Calculated properties

Compound  Case  Method  Remark  Result
gas-phase dissociation SnCp(OH) → SnCp + OH  -  CCSD(T)//ωB97X-D3(BJ)  not checked against measurements  D_0 4.09 eV
Ge(001)–Al2O3 interface  O atom (bonded to 2 Al at 1.67 to 1.69 Å with an angle of 123°; 6.3 Å into the amorphous Al2O3 from the interface) in a stack  PBEsol ΔSCF on HSE06 geometries  atoms' shifts narrowly missed their lab check; one small model of the interface  O 1s core-level shift with respect to the mean binding energy in the a-Al2O3 interior -1.06 eV; initial-state contribution to the O 1s core-level shift relative to the mean line inside the amorphous Al2O3 -1.09 eV; core-hole screening contribution to the O 1s shift with respect to the average line in the interior of the amorphous Al2O3 0.03 eV